Task: estimate the PBE+D3(BJ) result for W₄S₃Se₅ (No. 156).
Answer: length of lattice vector a 3.229 Å and unit-cell edge length c 25.04 Å

Task: estimate the r2SCAN result for the (0 1 0) surface plane of TaNbAl₆ (No. 12) (7.7 Å film).
Answer: density of states within about 0.2 eV of the Fermi energy 0.518 states/eV per atom

Q: What does SevenNet-l3i5 (machine-learned potential) give for Ti₂ZrSnO₈ (No. 82)?
A: The highest zone-center phonon frequency of the computed cell is 732.5 cm-1.

Task: estimate the PBEsol result for the neutral point defect V_{O} (site 1 of 4) in SrPbTi₂O₆ (No. 25) (30-atom cell) (remark: doubtful).
Answer: total magnetization of the cell 0.104 μ_B and largest on-site spin moment 0.047 μ_B

Task: estimate the PW91 result for La₃YZr₄O₁₄ (No. 166) (remark: doubtful).
Answer: direction-averaged hole mass m_h (harmonic mean) 0.856 m0

Q: What does PBEsol give for the neutral point defect V_{Sb} in rock-salt LaSb (32-atom cell, Sb-rich) (remark: doubtful: it includes the strain energy of another functional's geometry)?
A: The defect formation energy is 3.14 eV.

Task: estimate the PET-OMat-S (machine-learned potential) result for the neutral point defect V_{N} (site 2 of 4) in Ga₄AlN₄P (No. 160) (30-atom cell, from the pure elements).
Answer: defect formation energy 2.97 eV

Task: estimate the HSE06 result for zinc-blende CdSe.
Answer: theoretical minimum vertical band gap 1.451 eV
Experimentally, it has a band gap of 1.7 eV (zincblende, 300 K).

Task: estimate the MACE-MPA-0 (machine-learned potential) result for Al5As4Sb (I-4m2).
Answer: enthalpy of formation -0.41 eV atom⁻¹

Q: What does LDA give for the (0 1 0) surface plane of InGaAlN₃ (No. 8) (4.9 Å film)?
A: The theoretical minimum vertical band gap is 0.775 eV.

Q: What does PBE+D3(BJ) give for Hf2ZrSe3Te3 (Cm)?
A: The average spacing between adjacent layers is 6.405 Å.

Task: estimate the LDA result for a 2D sheet of ZrNCl (No. 166) (2 layers).
Answer: VBM depth below vacuum 6.82 eV

Task: estimate the PBE result for the (1 1 0) surface plane of Sc₃InAlN₅ (No. 107) (6.7 Å film).
Answer: VBM depth below vacuum 3.63 eV

Task: estimate the LDA result for the point defect Au_{Hg} in HgZnSeTe (No. 160) (25% Au).
Answer: density of states within about 0.4 eV of the Fermi energy 0.179 states/eV per atom

Q: What does PBE+D3(BJ) give for a 2D sheet of LuVAs₂Cl₂ (No. 6) (2 layers) (remark: doubtful)?
A: The VBM depth below vacuum is 5.43 eV.

Q: What does rev-vdW-DF2 give for a 2D sheet of Fe₂AsCl (No. 99) (1 layer) (remark: doubtful)?
A: The E_vac − E_F is 5.01 eV.